Simulation summary

Formula; System; Functional; Remark; Rh 3d5/2 BE (vs. EF, one-point calibration to experiment) [eV]; Rh 3d5/2 relative binding energy (substrate line set to zero) [eV]
adsorbate-free Rh(111); "surface Rh atom (bonded to 9 Rh, and to Ga of the adsorbate; level with the adsorbate-free surface's top heavy atom; one of 2 alike) beside reacted GaCl3 (split into ClGa (on Rh) and 2 × Cl (on Rh)), coverage 1.01 per nm²"; PBEsol ΔSCF on r²SCAN+rVV10 geometries; "its lab check passed, but had no case like this; other products may be lower"; 306.77; -0.45